compound & space group & system & functional & remark & result & experiment \\
\hline
Al2BP3 & I-4m2 & +1% uniaxial strain along [100], other dimensions held & DFT (r2SCAN) & - & hole eff. mass (directional harmonic avg.) 0.346 m_0 & - \\
3C-SiC & F-43m & - & PBEsol+D3(BJ) & - & hole eff. mass (directional harmonic avg.) 0.500 m_0 & hole mass = 0.45 m_e (3C) \\
wurtzite cadmium selenide & - & biaxially strained by -1% in the (0001) plane & r2SCAN+rVV10 & - & hole eff. mass (directional harmonic avg.) 0.261 m_0 & unstrained CdSe (P63mc): hole mass = 0.6 m_e (density-of-states) \\
Ge2STe & R3m & - & mBJ & doubtful & hole eff. mass (directional harmonic avg.) 0.131 m_0 & - \\
CsAu & Pm-3m & - & DFT (PBEsol) & - & hole eff. mass (directional harmonic avg.) 0.137 m_0 & - \\
BGaP₂ & P3m1, no. 156 & - & WC & doubtful: the gap is so narrow that the bands may be inverted & hole eff. mass (directional harmonic avg.) 0.319 m_0 & - \\
zinc blende ZnTe & - & biaxially strained by +0.5% in the (001) plane & DFT (PBEsol) & - & hole eff. mass (directional harmonic avg.) 0.182 m_0; isotropic shear modulus μ (Hill approximation) 24.11 GPa; Hill-averaged Young's modulus 62.49 GPa; strain energy per atom 0.064 meV per atom; νH 0.296 & unstrained ZnTe (F-43m): hole mass = 0.65 m_e (298 K), shear modulus = 23.5 GPa, Young's modulus = 61.1 GPa, Poisson's ratio = 0.3 \\
rutile-type silicon dioxide & - & 2 GPa & DFT-LDA & - & hole eff. mass (directional harmonic avg.) 1.196 m_0 & - \\
rock-salt CaS & Fm-3m & +2.4% uniaxial strain along [001] & GLLB-SC & - & hole eff. mass (directional harmonic avg.) 0.600 m_0 & - \\
ordered GaAs₀.₇₅P₀.₂₅ & P-43m, no. 215 & - & DFT (PBEsol) & - & hole eff. mass (directional harmonic avg.) 0.106 m_0; isotropic shear modulus μ (Hill approximation) 45.53 GPa; Hill-averaged Young's modulus 113.1 GPa; ω_max(Γ) of the simulation cell 336.5 1/cm; enthalpy of mixing ΔH_mix from the F-43m end members GaAs and GaP 6.051 meV per atom; νH 0.242 & - \\
hexagonal sodium antimonide & - & - & DFT (PBEsol) & - & hole eff. mass (directional harmonic avg.) 0.186 m_0 & - \\
cesium silver antimony chloride double perovskite & Fm-3m, no. 225 & biaxially strained by +2.4% in the (111) plane & GLLB-SC & - & hole eff. mass (directional harmonic avg.) 0.487 m_0 & - \\
wurtzite aluminum nitride & P6₃mc, no. 186 & (10-10) plane strained biaxially by +1%, remaining dimensions unchanged & PBE+D3(BJ) & - & hole eff. mass (directional harmonic avg.) 0.656 m_0; strain energy per atom 2.975 meV per atom; mean in-plane normal stress in the tension-positive convention 4.502 GPa & - \\
germanium carbide & R-3m, no. 166 & +1.2% [0001] uniaxial strain & GFN1-xTB (tight binding) & - & hole eff. mass (directional harmonic avg.) 0.238 m_0; strain energy per atom 1.884 meV per atom; uniaxial stress (+ tensile, − compressive) 3.830 GPa & - \\
ordered Mg₀.₅Zn₀.₅S₀.₅Se₀.₅ & P3m1, no. 156 & 6 GPa & DFT (PBEsol) & - & hole eff. mass (directional harmonic avg.) 0.521 m_0 & - \\
rock salt barium sulphide & - & biaxially strained by -1.5% in the (111) plane & DFT (r2SCAN) & - & hole eff. mass (directional harmonic avg.) 0.626 m_0; strain energy per atom 3.660 meV per atom; mean in-plane normal stress in the tension-positive convention -1.127 GPa & - \\
AlBN₂ & P-4m2, no. 115 & - & DFT (r2SCAN) & doubtful & hole eff. mass (directional harmonic avg.) 0.896 m_0 & - \\
NaCl-type strontium telluride & - & - & WC & - & hole eff. mass (directional harmonic avg.) 0.329 m_0 & - \\
boron nitride & Fmm2, no. 42 & - & DFT (r2SCAN) & - & hole eff. mass (directional harmonic avg.) 0.940 m_0 & - \\
magnesite (magnesium carbonate) & - & - & DFT (PBEsol) & - & hole eff. mass (directional harmonic avg.) 3.156 m_0 & - \\
GeSiC2 & P-4m2 & +1% uniaxial strain along [001], other dimensions held & DFT (PBEsol) & - & hole eff. mass (directional harmonic avg.) 0.411 m_0; strain energy per atom 1.109 meV per atom; uniaxial stress (+ tensile, − compressive) 3.504 GPa & - \\
brucite-type CdH₂O₂ & - & biaxially strained by -2.4% in the (0001) plane & DFT-LDA & doubtful & hole eff. mass (directional harmonic avg.) 1.023 m_0 & - \\
MgZn2O3 & I-4m2 & +1.5% uniaxial strain along [001] & PBE+D3(BJ) & - & hole eff. mass (directional harmonic avg.) 0.704 m_0 & - \\
cubic BAs & F-43m & +2.4% biaxial strain in the (111) plane, other dimensions held & DFT (PBEsol) & - & hole eff. mass (directional harmonic avg.) 0.246 m_0; strain energy per atom 16.82 meV per atom; mean in-plane normal stress in the tension-positive convention 8.195 GPa & - \\
ordered Sc₀.₅Al₀.₅N & C2/m, no. 12 & - & DFT (PBEsol) & - & hole eff. mass (directional harmonic avg.) 0.473 m_0; isotropic shear modulus μ (Hill approximation) 82.35 GPa; Hill-averaged Young's modulus 215.0 GPa; ω_max(Γ) of the simulation cell 699.4 1/cm; νH 0.305; longitudinal sound velocity vl (polycrystalline) 9.004 km/s & - \\
zinc blende boron phosphide & F-43m, no. 216 & strained +2.25% in shear between [110] and [001] & optB88-vdW & - & hole eff. mass (directional harmonic avg.) 0.307 m_0; strain energy per atom 3.356 meV per atom; shear component of the stress tensor 3.973 GPa & - \\
Zn2STe & P-4m2 & +3.6% biaxial strain in the (001) plane & DFT (PBE) & - & hole eff. mass (directional harmonic avg.) 0.258 m_0 & - \\
ordered Na₀.₅Li₀.₅NO₃ & R-3, no. 148 & - & DFT (PBE) & doubtful & hole eff. mass (directional harmonic avg.) 8.618 m_0 & - \\
ordered Al₀.₇₅In₀.₂₅Sb & P-43m, no. 215 & - & DFT-LDA & - & hole eff. mass (directional harmonic avg.) 0.152 m_0; enthalpy of mixing ΔH_mix from the F-43m end members AlSb and InSb 5.420 meV per atom & - \\
Li3As & Fm-3m & on the lattice of Li3Sb & DFT (PBE) & - & hole eff. mass (directional harmonic avg.) 0.360 m_0 & - \\
AlBaGeH & P3m1, no. 156 & biaxially strained by +1% in the (0001) plane & DFT (PBEsol) & doubtful & hole eff. mass (directional harmonic avg.) 0.530 m_0 & - \\
lithium fluoride & Fm-3m, no. 225 & - & GLLB-SC & - & hole eff. mass (directional harmonic avg.) 1.053 m_0 & - \\